Simulation summary

Crystal  Symmetry  Case  Functional  Remark  Result
parallel bilayer of CdI2-type CaCl2 on InSe in AbbA BcA stacking  -  atomic planes listed from the bottom, A/B/C for anions, layers strained to share one in-plane unit cell  HSE06 on r2SCAN+rVV10 geometries  not checked against measurements  theoretical energy band gap 2.33 eV
amorphous InGaZnO4 (cooled at 270 K/ps)  -  O atom (bonded to 2 In and 1 Ga at 1.92 to 2.12 Å), defect-free, quenched sample 8  r2SCAN meta-GGA  such values missed their lab check; a learned potential made the glass  ¹⁷O C_Q 5.46 MHz; η (EFG) 0.33
MoCl3 adsorbed on Si-terminated Mo3Si(110)  -  -  rev-vdW-DF2  this method missed its lab check on binding energies  harmonic Gibbs free energy of adsorption at 10 Pa and 200 °C -2.77 eV; harmonic Gibbs free energy of adsorption at 10 Pa and 300 °C -2.48 eV; harmonic Gibbs free energy of adsorption at 10 Pa and 400 °C -2.20 eV
amorphous oxide of In and Ga in the atomic ratio 1:1  -  Ga atom (bonded to 4 O; 3.54 Å from the defect) at an O vacancy (charge +2; the missing O was bonded to 2 In and 1 Ga; nearest metals Ga at 2.5 Å, In at 2.5 Å, In at 2.6 Å, Ga at 2.7 Å and In at 3.4 Å)  r2SCAN meta-GGA  such values missed their lab check; a learned potential made the glass  ⁷¹Ga NMR quadrupolar coupling parameter C_Q 20.4 MHz; η (EFG) 0.34
a single Cu adatom at an A step (with a square microfacet) of Co(0001)  -  -  RPBE  -  nearest-neighbour distance to Co at the foot of the step 2.47 angstrom; adatom Bader charge at the step's foot -0.05 e; magnitude of the Hirshfeld spin moment at the step's foot 0.08 μ_B
adsorbate-free Mo(110) against model SiOCH (methylated a-SiO₂, 2.8 Si-bound CH₃ and 1.4 OH per square nanometre)  -  initial uptake of MoCl5 after the inhibitor aniline (100 Pa; a layer with a one-molecule gap in each cell wherever it stays), precursor supplied at 10 Pa  transition-state theory on rev-vdW-DF2//r2SCAN+rVV10 (no better than guessing on published processes)  this method missed its lab check on sticking probabilities; first steps on ideal surfaces, not a film's selectivity; one patch of a glass that a learned potential made; the slab may have a lower form; this approach missed its lab check on selectivity; uptake on Mo(110) may be too high; uptake on SiOCH is rough  lg of the substrate-to-substrate uptake rate ratio, Mo(110) divided by SiOCH, T = 250 °C 4.2; lg of the substrate-to-substrate uptake rate ratio, Mo(110) divided by SiOCH, T = 400 °C 4.3; lg of the substrate-to-substrate uptake rate ratio, Mo(110) divided by SiOCH, T = 550 °C 4.4
hydroxylated monoclinic HfO₂(1̄11) surface (2.3 terminal OH/nm², 2.3 bridging OH/nm²)  -  surface Hf atom (bonded to 6 O, and to Cl of the adsorbate; 1.8 Å below the adsorbate-free surface's top heavy atom) beside the adsorbed product of the step O-HfCl3* + H2O → O-HfCl2(OH)* + HCl (earlier: HfCl4 binds at O-H and loses Cl as HCl), surface coverage 0.76 nm⁻²  PBEsol ΔSCF on r2SCAN+rVV10 geometries  its lab check passed, but had no case like this; its calibration, in a metal, may not carry over; the product may have lower forms; less sure for a transition metal in a compound  Hf 4f7/2 core-electron binding energy (CEBE) from the adsorbate-free substrate's vacuum level on a scale anchored to one measured line 21.15 eV
single Ca impurity atom in amorphous BN with sp² bonding  -  E_F = E_CBM − E_g/2  HSE06 on r2SCAN geometries  not checked against measurements; the glass is a bond-switching model; no lower charge was tried; the guest binds to a flaw of the glass in some cells; this method may prefer other sites  lowest-energy charge state 0.00 e
Si–C bond cleavage in the SiC or SiCO cluster model Si(OH)₃-CH₂SiH₃ by F⁻ in aqueous solution  -  extra explicit waters: 3, etchant: 1 M, mechanism: associative  ωB97M-V/SMD//B3LYP-D4  this method missed its lab check  Gibbs free energy of the reactant complex relative to the separated reactants at 25 °C 14.3 kJ/mol; ΔG of the adduct intermediate with respect to the separate reactants at 25 °C 43.0 kJ/mol; G_rel(TS2) at 25 °C (Si–C bond rupture and H transfer, separated reactants = 0) 136.3 kJ/mol; G(product complex) − G(separated reactants) at 25 °C -52.5 kJ/mol
one Ar atom on free-standing monolayer h-BN with a triangular nine-atom hole (six B and three N) whose 9 rim atoms each carry one H  -  at the transition state for passing through  r2SCAN+rVV10  -  host-sheet strain energy E_strain 0.06 eV; net spin moment 0.00 μ_B
Au (gold)  #225  exchange of a solute Ge atom with a neighboring Au vacancy, hop length 2.92 Å, hop vector (0, 0.5, 0.5) in units of the lattice vectors a, b, c  LAK + a wind-force scattering model  the same calculation in r2SCAN missed its lab check  K (= Z*_w·ρ, j ∥ jump direction, negative along the electron flow) -471 μΩ-cm
diamond (carbon)  -  point defect Hg_C, N↑ − N↓ equivalent to 3 μB at q = +1 and 2 μB at q = 0  r2SCAN meta-GGA  the spin is unsure  mass-weighted atomic displacement between the relaxed +1 and 0 charge states 1.02 amu^½ Å; peak atomic displacement for the +1/0 charge-state pair 0.06 angstrom
polar orthorhombic (Pca21) HfO₂ with Eu on 12.5% of the cation sites and compensating vacancies on 3.12% of the O sites  -  cell and ions relaxed to zero stress, single Hf₂₈Eu₄O₆₂ SQS cell  r2SCAN+rVV10  not checked against measurements  a-axis length 5.260 angstrom; cell length b 5.068 angstrom; c-axis lattice parameter 5.123 angstrom
reaction N₂H₄* + Cl* → NH₂NH* + HCl* on Rh(111) precovered with 6.0 Cl per nm²  -  1.01 nm² surface supercell  RPBE//rev-vdW-DF2  not checked against measurements  ΔE of reaction with adsorbates at infinite separation 0.79 eV
a-In₂O₃  -  O atom (bonded to 4 In at 2.10 to 2.39 Å), pristine structure from quench run 3  LAK on r2SCAN geometries  such values missed their lab check; a learned potential made the glass  ¹⁷O C_Q 2.58 MHz
Rh(CH2CHCH2)2(CH2CHCH) adsorbed on Si-terminated MnP-type RhSi(011) (axes b < a < c)  -  -  r2SCAN+rVV10//rev-vdW-DF2  the same calculation in rev-vdW-DF2 missed its lab check  formation energy with Rh(s), CH₄(g) and H₂(g) as reference states 8.75 eV
reaction 8 NiSi2(s) + Ni(PF3)4(g) → 9 NiSi(s) + 4 SiP(s) + 3 SiF4(g)  -  -  r2SCAN+rVV10//rev-vdW-DF2  this method missed its lab check, putting depositions too far uphill  ΔE_el for the reaction -9.83 eV; ΔG_rxn (200 °C, each gas at 1 bar) -11.04 eV; ΔG_rxn (300 °C, each gas at 1 bar) -11.26 eV; ΔG_rxn (400 °C, each gas at 1 bar) -11.47 eV
gas-phase dissociative ionization e⁻ + SiHMeCl2 → SiMeCl2⁺ + H + 2 e⁻  -  -  B2GP-PLYP-D3(BJ)//ωB97X-D3(BJ)  not checked against measurements  thermochemical threshold at 0 K 11.06 eV
OH⁻-induced splitting of the Si–N bond of the water-solvated silicon nitride cluster Si(NHSiH₃)₂(OH)-NHSiH₃  -  extra explicit waters: 3, etchant: 1 M, mechanism: associative  PBE0-D3(BJ)/SMD//B3LYP-D4  this method missed its lab check  Gibbs free energy of the reactant complex relative to the separated reactants at 25 °C -10.3 kJ/mol; free energy of the Si–O bond-forming transition state TS1 relative to the isolated reactants at 25 °C 52.9 kJ/mol; Gibbs energy change from the separated reactants to the first intermediate (adduct) at 25 °C 28.7 kJ/mol; free energy of the hydrogen-transfer transition state TS2 with respect to the isolated reactants at 25 °C 52.3 kJ/mol; G(INT2, adduct) − G(separated reactants) at 25 °C 55.0 kJ/mol; G(product complex) − G(separated reactants) at 25 °C -35.3 kJ/mol
beta-gallium sesquioxide  #12  point defect Ti_Ga, 1×10²⁰ defects per cm³ on octahedral gallium sites, each of charge +1, ignoring scattering by free electrons and holes, mean over crystal directions  PBEsol (partly with r2SCAN force constants) + T-matrix and Boltzmann transport  the same calculation in r2SCAN missed its lab check on dopants that give free carriers; the defect's scattering is probably a little low; the change in the bonds probably reaches beyond the atoms calculated; probably a little high, from the phonon mesh  lattice thermal conductivity suppression (1 − κ_L/κ_L,0) at room temperature 4.4 %; increase in thermal resistivity at room temperature 2.7 m K/kW
anion-substituted wurtzite AlN with 2.08 C and 2.08 O atoms per 100 anion sites  -  σ = 0, Al₄₈CN₄₆O supercell  HSE06 hybrid DFT  the same calculation in r2SCAN+rVV10 missed its lab check  optical dielectric constant normal to the c-axis 4.14; high-frequency dielectric constant parallel to the c axis 4.33
amorphous multicomponent oxide with In, Ga and Zn cations in a mole ratio of 2:3:1  -  O atom (bonded to 1 In and 2 Ga; 3.66 Å from the defect) at interstitial H (charge -1; as a hydroxyl; nearest metals Ga at 2.5 Å, Ga at 2.7 Å, In at 2.8 Å, In at 3.0 Å and Ga at 3.2 Å)  r2SCAN meta-GGA  such values missed their lab check; a learned potential made the glass; it may ionize in a larger cell; metals trap two of the electrons, and in HSE06 such forms are almost never as stable as charge +1  ¹⁷O C_Q 5.18 MHz; η (EFG) 0.77
bare Ru(0001)  -  reaction Si(nPr)Cl3 → SiC3H7* + Cl* + Cl* + Cl* (Si(nPr)Cl3 = trichloro(propyl)silane), 1.01 nm² cell  r2SCAN+rVV10  not checked against measurements  ΔE_rxn (separated reactants → adsorbed products, surface annealed) -4.70 eV
alpha-quartz silicon(IV) oxide  -  B_Si–As_Si pair, charge +1, spin 1/2, about C1 symmetry, nucleus: As with 4 O at 1.66 to 1.68 Å, part of the defect, 3.92 Å from the atom with the most spin  r2SCAN on HSE06 geometries  HSE06, which gave the structure, may spread the hole too far; the isotropic part lacks core polarization; in a test radical the isotropic part was over 25% off the all-electron value  ⁷⁵As isotropic hyperfine coupling constant a_iso -9.74 MHz; ⁷⁵As anisotropic hyperfine constant b (A∥ = a + 2b) -0.08 MHz
AlH(CH₃)₂Cl* + Cu* → AlH(CH₃)Cl* + Cu(CH₃)* on Al-terminated θ-CuAl₂(001)  -  -  rev-vdW-DF2  further bonds break past the saddle  breaking Al-C bond distance at the TS 2.51 angstrom; C-Cu bond length in the transition state (forming bond) 2.57 angstrom; abs(ν_imag) at the TS, rigid slab 175 cm-1; net Bader charge on the adsorbate in the activated complex -2.01 e; ΔE_ZPE‡ for the forward reaction -0.02 eV
gas-phase electron-impact dissociative ionization e + ZrH₃(SH) → ZrH₃⁺ + SH + 2e  -  -  CCSD(T)//ωB97X-D3(BJ)  not checked against measurements  thermochemical threshold at 0 K 11.48 eV
saturated AlN(101̄0) with one Al–NH₂ bond per topmost Al and one N–H bond per topmost N  -  band of the antisymmetric Si-C stretch of CH3 bonded to Si (mixed with the rock of CH3 bonded to Si; one mode per cell) at the reacting site after the step N-H* + SiMe3(NMe2) → N-SiMe3* + HNMe2, 0.9 nm² supercell  DFT (PBEsol)  the product may have lower forms  avg. bond length (stretching bonds) 1.879 angstrom
ZnO (zinc monoxide)  -  point defect F_O, q = +1, defect density 1×10²⁰ cm⁻³, without phonon-carrier scattering  r2SCAN + T-matrix and Boltzmann transport  this method missed its lab check on dopants that give free carriers; the longest shear waves are probably too slow  mean rate of pure mass-difference scattering of phonons by defects at 0.5 THz 2.5e-05 ns⁻¹; mean rate of pure mass-difference scattering of phonons by defects at 1 THz 0.00036 ns⁻¹
gas-phase dissociative ionization e⁻ + GaH2Me → GaH2⁺ + CH3 + 2 e⁻  -  -  B2GP-PLYP-D3(BJ)//ωB97X-D3(BJ)  not checked against measurements  thermochemical threshold at 0 K 10.13 eV
amorphous WO₃ with 4.1 × 10¹⁴ OH/cm² (model of W native oxide)  -  reaction [C4H9S]* + MoCl5 → Cl* + [C4H9S]MoCl4 at a full inhibitor layer of butanethiol (bound by BuSH + OH* → C4H9S* + H2O; 4.1 per nm²), 1.46 nm² surface unit cell  HSE06-D3(BJ)//r2SCAN+rVV10  not checked against measurements; one patch of a glass that a learned potential made; other bonds change too  ΔE, separated reactants → separated products 0.65 eV
cluster of 5 W atoms on a single layer of 1T-PtSe₂  -  lowest-energy 3D or upright configuration  r2SCAN+rVV10  -  minimum intra-cluster W-W bond length 2.37 angstrom; shortest adsorbate–Se(surface) distance 2.46 angstrom; cluster net charge from Bader analysis 2.08 e; total Hirshfeld spin moment of the cluster 0.6 μ_B; adhesion energy of the cluster to the support, without cluster relaxation energy (positive = attractive) 6.44 eV
amorphous MoO3 with 4.1 OH per nm² (a model of molybdenum's native oxide) versus amorphous SiO2 with 4.1 OH per nm²  -  initial uptake of HfCl4 after the inhibitor butanethiol (100 Pa; a full layer wherever it stays), precursor at 10 Pa  transition-state theory on r2SCAN+rVV10 (no better than guessing on published processes)  this method missed its lab check on sticking probabilities; first steps on ideal surfaces, not a film's selectivity; one patch of a glass that a learned potential made; the slab has a lower form; this approach missed its lab check on selectivity  log10 of the uptake rate on oxidised Mo over that on SiO₂ at 150 °C 0.0; log10 of the uptake rate on oxidised Mo over that on SiO₂ at 250 °C -0.1; log10 of the uptake rate on oxidised Mo over that on SiO₂ at 350 °C -0.2